First-principles data

2H-WS2 in P63/mmc, interstitial hydrogen atom, D3h-symmetric center with q = +1, 2H host with measured lattice constants by RPBE → mean distance from H to 3 W neighbours (for the defect's H) 1.853 Å